DFT results

Within r2SCAN, half-Heusler MgAuSn in F-43m is found to have a lowest optical-branch frequency at the BZ center (negative for an imaginary mode) of 132.9 cm⁻¹.
Within PET-OMat-S (machine-learned potential), Sn2ZnSeTe2 in P3m1 is found to have a lowest optical-branch frequency at the BZ center (negative for an imaginary mode) of 11.62 cm⁻¹.
Cd4SeTe3 in P3m1 was studied in MACE-MPA-0 (machine-learned potential), where its lowest optical-branch frequency at the BZ center (negative for an imaginary mode) equals 22.74 cm⁻¹.
Within PBEsol, HfSiS in P4/nmm (at 6 GPa) is found to have a lowest optical-branch frequency at the BZ center (negative for an imaginary mode) of 106.9 cm⁻¹.
Within PET-OMat-S (machine-learned potential), TiO2 (titanium oxide) in P4_2/nmc is found to have a lowest optical-branch frequency at the BZ center (negative for an imaginary mode) of -60.48 cm⁻¹.
Ca3ZnO4 (calcium zinc oxide) in Pm-3m was studied in MACE-MPA-0+D3(BJ) (machine-learned potential), where its lowest optical-branch frequency at the BZ center (negative for an imaginary mode) equals -116.0 cm⁻¹.
Ba3Zr2SnO9 in P4/mmm was studied in rigid-ion Morse (force field), where its lowest optical-branch frequency at the BZ center (negative for an imaginary mode) equals 79.85 cm⁻¹.
Within LDA, Zr5C3Si2 in R-3m is found to have a lowest optical-branch frequency at the BZ center (negative for an imaginary mode) of 76.41 cm⁻¹.
Within SevenNet-0 (machine-learned potential), Ba2CoMoO6 (barium cobalt molybdenum oxide) in Fm-3m (remark: not the ground state) is found to have a lowest optical-branch frequency at the BZ center (negative for an imaginary mode) of 98.19 cm⁻¹.
Within MACE-MPA-0 (machine-learned potential), HfTaCSi in R3m is found to have a lowest optical-branch frequency at the BZ center (negative for an imaginary mode) of 96.07 cm⁻¹.
AlB5As6 in Amm2 was studied in GFN1-xTB (tight binding) (remark: doubtful: it relaxed to a cell whose proportions differ from the given one's by over 8%), where its lowest optical-branch frequency at the BZ center (negative for an imaginary mode) equals -272.5 cm⁻¹.
Within PET-OMat-S (machine-learned potential), the V-Fe-Al compound VFe2Al in Fm-3m (-4.5% uniaxial strain along [001]) is found to have a lowest optical-branch frequency at the BZ center (negative for an imaginary mode) of 238.3 cm⁻¹.
C40 CrSi2 in P6_222 (+3% uniaxial strain along [0001]) was studied in PBE, where its lowest optical-branch frequency at the BZ center (negative for an imaginary mode) equals 199.3 cm⁻¹.
SnSi2 (tin silicide) in I-4m2 (-0.8% biaxial strain in the (110) plane) was studied in GFN1-xTB (tight binding), where its lowest optical-branch frequency at the BZ center (negative for an imaginary mode) equals 32.13 cm⁻¹.
Fe2PtNi in Pmm2 was studied in PET-OMat-S (machine-learned potential), where its lowest optical-branch frequency at the BZ center (negative for an imaginary mode) equals 72.44 cm⁻¹.
the Pt-Ni-Ag-Cu compound Pt2NiAg2Cu7 in Pmm2 was studied in SevenNet-l3i5 (machine-learned potential), where its lowest optical-branch frequency at the BZ center (negative for an imaginary mode) equals 65.73 cm⁻¹.